DFT results

Within B2GP-PLYP-D3(BJ)//ωB97X-D3(BJ), the gas-phase ion-pair formation e⁻ + ZrCpH3 → ZrCpH2⁺ + H⁻ + e⁻ (remark: not checked against measurements) is found to have a thermochemical threshold at 0 K of 8.80 eV.